formula & case & functional & remark & result \\
\hline
a-HfO$_{2}$ slab with 6.7 surface OH per nm² & reaction O-[C3H9Si]* + InMe3 → O-InMe2* + [C3H9Si]Me (InMe3 = trimethylindium) at a full inhibitor layer of (dimethylamino)trimethylsilane (bound by SiMe3(NMe2) + H* → SiC3H9* + C2H7N; 2.5 per nm²), 1.19 nm² cell & HSE06-D3(BJ)//r2SCAN+rVV10 & not checked against measurements; one patch of a glass that a learned potential made & reaction energy (from the separated reactants to the adsorbed products) -1.04 eV; reaction energy (from the separated reactants to the separated products) -0.38 eV \\
bare W(110) & MoO2Br2 adsorbed on a full inhibitor layer of (dimethylamino)trimethylsilane (bound by SiMe3(NMe2) → SiC5H14N* + ½ H2; 2.0 per nm²), 1.48 nm² cell & r2SCAN+rVV10 & - & shortest distance from the molecule's Mo to the surface's W 2.53 Å; height of the precursor's Mo above the undisturbed layer's top heavy atom -2.9 Å; net Bader charge of the adsorbed molecule -2.58 e \\
bare TaN(100) (cubic, distorted) & reaction [C2H5O]* + Hf(NMe2)4 → NMe2* + [C2H5O]Hf(NMe2)3 (Hf(NMe2)4 = tetrakis(dimethylamido)hafnium) at a full inhibitor layer of ethanol (bound by EtOH → C2H5O* + ½ H2; 7.8 per nm²), 1.54 nm² cell & r2SCAN+rVV10 & not checked against measurements; a structure isn't fully relaxed; a surface atom is drawn up, over an unknown barrier; from a constrained structure, not a true saddle; its electronic state is in doubt; the ideal slab's distortion is peculiar to this cell & transition-state energy (relative to the separated reactants) 3.41 eV; activation barrier (from the adsorbed state) 3.99 eV \\
bare TiN(100) & MoCl5 adsorbed on a full inhibitor layer of phenylphosphonic acid (bound by PhPO3H2 → PC6H6O3* + ½ H2; 4.5 per nm²), 1.78 nm² cell & r2SCAN+rVV10 & the adsorbed precursor is ionized, so this holds only at about one per cell & shortest distance from the molecule's Cl to an inhibitor's H 2.61 Å; height of the precursor's Mo above the undisturbed layer's top heavy atom 2.7 Å; net Bader charge of the adsorbed molecule -0.81 e \\
wurtzite CoO(0001) with 5.7 bridging OH per nm² (a model of cobalt's native oxide) & reaction O-H* + HfCp(NMe2)3 → O-Hf(NMe2)3* + CpH (HfCp(NMe2)3 = (cyclopentadienyl)tris(dimethylamido)hafnium), 1.40 nm² cell, gas at 10 Pa & transition-state theory on HSE06-D3(BJ)//r2SCAN+rVV10 & r2SCAN+rVV10 missed its lab check on sticking probabilities; a higher saddle may lie on the way; a lower path may exist; includes a rearrangement of the surface; with estimated vibrations & log10 of the rate constant of the reaction from the adsorbed state in s⁻¹ (250 °C) 3.8 \\
methyl-terminated amorphous SiO$_{2}$ with residual OH (2.8 Si-CH$_{3}$ and 1.4 OH per nm²), a model of SiOCH & reaction O-H* + Si(NCO)4 → O-Si(NCO)3* + HNCO, 1.45 nm² cell & r2SCAN+rVV10 & not checked against measurements; one patch of a glass that a learned potential made; the slab may have a lower form & reaction energy (from the separated reactants to the adsorbed products) -1.19 eV; reaction energy (from the separated reactants to the separated products) -0.72 eV; reaction energy (from the separated reactants to the separated products, with the surface annealed) -0.85 eV; desorption energy of the gaseous product 0.47 eV \\
clean ruthenium (0001) surface & bis(ethylcyclopentadienyl)ruthenium adsorbed on a full inhibitor layer of chlorotrimethylsilane (bound by SiMe3Cl → SiC3H8Cl* + ½ H2; 2.5 per nm²), less one molecule per cell,, 1.57 nm² cell, gas at 10 Pa & transition-state theory on optB88-vdW//r2SCAN+rVV10 & not checked against measurements; a better pose may have been missed; the inhibitors move aside, over an unknown barrier; with estimated vibrations & log10 of the equilibrium fractional coverage by the intact molecule, ignoring reactions (250 °C) -5.6 \\
Cu2O(100) with 5.6 bridging OH per nm² (a model of copper's native oxide), carrying the product of O-H* + MoO2(acac)2 → O-MoO2(acac)* + Hacac & H2 adsorbed, 1.43 nm² cell, gas at 10 Pa & transition-state theory on HSE06-D3(BJ)//r2SCAN+rVV10 & not checked against measurements; the precursor's own reaction is doubtful & log10 of the equilibrium fractional coverage by the intact molecule, ignoring reactions (250 °C) -7.6 \\
amorphous Ta$_{2}$O$_{5}$, 4.7 OH per nm², after the RuCp2 reaction O-H* + RuCp2 → O-Ru(C$_{5}$H$_{5}$)* + CpH & reaction Ru(C5H5)* + H2 → RuH(C5H5)* + H* (with that H on an atom that held the fragment), 1.27 nm² cell, gas at 10 Pa & transition-state theory on r2SCAN+rVV10 & not checked against measurements; a bond of the adsorbed molecule is much longer than in the gas; one patch of a glass that a learned potential made; the adsorbed and transition states count from slightly different forms of the surface; the product can fall back, so it assumes a further step that takes 1 s; the slab has a lower form & log10 of the net rate per site in s⁻¹, ignoring competing reactions (150 °C) -11.3; log10 of the net rate per site in s⁻¹, ignoring competing reactions (250 °C) -11.1; log10 of the net rate per site in s⁻¹, ignoring competing reactions (350 °C) -11.0; log10 of the net rate per site in s⁻¹, ignoring competing reactions (450 °C) -10.9 \\
amorphous Si3N4 with 4.3 NH2 and 4.3 NH per nm² & H2O adsorbed on a full inhibitor layer of butyltrihydroxysilane (bound by Si(nBu)(OH)3 + NH2* → SiC4H11O3* + NH3; 3.4 per nm²), 1.16 nm² cell, gas at 10 Pa & transition-state theory on HSE06-D3(BJ)//r2SCAN+rVV10 & r2SCAN+rVV10 missed its lab check on layers' densities and losses; one patch of a glass that a learned potential made; the slab has a lower form & log10 of the equilibrium fractional coverage by the intact molecule, ignoring reactions (250 °C) -8.1 \\
clean copper (111) surface & reaction Hf(NMe2)4 → C8H23HfN4* + H* (by C-H scission; Hf(NMe2)4 = tetrakis(dimethylamido)hafnium) at a full inhibitor layer of isopropanol (bound by iPrOH → C3H7O* + ½ H2; 3.4 per nm²), 1.48 nm² cell & r2SCAN+rVV10 & not checked against measurements & transition-state energy (relative to the separated reactants) 0.58 eV; activation barrier (from the adsorbed state) 1.23 eV; reaction energy (from the separated reactants to the adsorbed products) 0.32 eV \\
clean molybdenum (110) surface & reaction Si(NCO)4 → Si(NCO)3* + NCO* at a full inhibitor layer of aniline (bound by aniline → C6H6N* + ½ H2; 2.6 per nm²), 1.54 nm² cell, gas at 10 Pa & transition-state theory on optB88-vdW//r2SCAN+rVV10 & not checked against measurements; an unconfirmed saddle; the product can fall back, so it assumes a further step that takes 1 s; with estimated vibrations & log10 of the net rate per site in s⁻¹, ignoring competing reactions (150 °C) -23.2; log10 of the net rate per site in s⁻¹, ignoring competing reactions (250 °C) -22.6; log10 of the net rate per site in s⁻¹, ignoring competing reactions (350 °C) -22.1 \\
amorphous Si$_{2}$N$_{2}$O surface model with NH$_{2}$, OH and NH groups at respective areal densities of 1.7, 3.4 and 3.4 nm⁻² & reaction N-H* + Hf(OtBu)4 → N-Hf(OtBu)3* + tBuOH (Hf(OtBu)4 = tetrakis(tert-butoxo)hafnium), 1.18 nm² cell & HSE06-D3(BJ)//r2SCAN+rVV10 & not checked against measurements; its edge-sharing tetrahedra may be unusually reactive; one patch of a glass that a learned potential made; the slab has a lower form & reaction energy (from the separated reactants to the adsorbed products) -1.08 eV; reaction energy (from the separated reactants to the separated products) -0.23 eV; reaction energy (from the separated reactants to the separated products, with the surface annealed) -0.42 eV; desorption energy of the gaseous product 0.85 eV \\
clean iridium (111) surface & reaction MoO2Cl2 → MoO2Cl* + Cl* at a full inhibitor layer of (dimethylamino)trimethylsilane (bound by SiMe3(NMe2) → SiC5H14N* + ½ H2; 1.9 per nm²), less one molecule per cell,, 1.59 nm² cell & r2SCAN+rVV10 & - & Bader charge of the reacting Mo atom at the transition state 2.02 e; Bader charge of the reacting Cl atom at the transition state -0.47 e \\
amorphous WO3 with 4.1 OH per nm² (a model of tungsten's native oxide) & HfCl4 adsorbed on a full inhibitor layer of trimethoxy(propyl)silane (bound by Si(nPr)(OMe)3 + H* → SiC5H13O2* + CH4O; 2.0 per nm²), 1.46 nm² cell & transition-state theory on HSE06-D3(BJ)//r2SCAN+rVV10 & not checked against measurements; one patch of a glass that a learned potential made; with estimated vibrations & Arrhenius activation energy of molecular desorption (250 °C) 0.89 eV; log10 of the rate constant of molecular desorption in s⁻¹ (150 °C) 7.0; log10 of the rate constant of molecular desorption in s⁻¹ (250 °C) 9.0; log10 of the rate constant of molecular desorption in s⁻¹ (350 °C) 10.4 \\
Si(100)-(2×1), with one H on each dimer atom, carrying the product of Mo(cht)(CO)3 → Mo(cht)(CO)2* + CO & H2 adsorbed, 1.18 nm² cell & transition-state theory on rev-vdW-DF2//r2SCAN+rVV10 & not checked against measurements & log10 of the rate constant of molecular desorption in s⁻¹ (150 °C) 12.5; log10 of the rate constant of molecular desorption in s⁻¹ (250 °C) 12.5; log10 of the rate constant of molecular desorption in s⁻¹ (350 °C) 12.4; log10 of the rate constant of molecular desorption in s⁻¹ (450 °C) 12.4 \\
a-Al$_{2}$O$_{3}$ slab with 7.2 surface OH per nm² & WCl5 adsorbed on a full inhibitor layer of acetylacetone (enol) (bound by Hacac + OH* → C5H7O2* + H2O; 3.6 per nm²), less one molecule per cell,, 1.11 nm² cell & transition-state theory on rev-vdW-DF2//r2SCAN+rVV10 & not checked against measurements; one patch of a glass that a learned potential made; the slab has a lower form; with estimated vibrations & Arrhenius activation energy of molecular desorption (400 °C) 0.94 eV; log10 of the rate constant of molecular desorption in s⁻¹ (250 °C) 8.8; log10 of the rate constant of molecular desorption in s⁻¹ (400 °C) 10.8; log10 of the rate constant of molecular desorption in s⁻¹ (550 °C) 12.1 \\
Mo native oxide, modeled as a-MoO$_{3}$ with 4.1 OH/nm² & reaction Ru(EtCp)2 → C14H17Ru* + H* (by C-H scission; Ru(EtCp)2 = bis(ethylcyclopentadienyl)ruthenium) at a full inhibitor layer of aniline (bound by aniline + OH* → C6H6N* + H2O; 2.7 per nm²), 1.46 nm² cell, gas at 10 Pa & transition-state theory on optB88-vdW//r2SCAN+rVV10 & not checked against measurements; from a constrained structure, not a true saddle; one patch of a glass that a learned potential made; the product can fall back, so it assumes a further step that takes 1 s; with estimated vibrations & log10 of the net rate per site in s⁻¹, ignoring competing reactions (150 °C) -6.2; log10 of the net rate per site in s⁻¹, ignoring competing reactions (250 °C) -7.3; log10 of the net rate per site in s⁻¹, ignoring competing reactions (350 °C) -8.3 \\
hydroxylated rutile SnO$_{2}$(110), with 4.7 terminal OH and 4.7 bridging OH per nm² & HfCl4 adsorbed, 1.29 nm² cell & r2SCAN+rVV10 & not checked against measurements; sensitive to the slab's thickness & molecular adsorption energy (negative if bound) -1.91 eV \\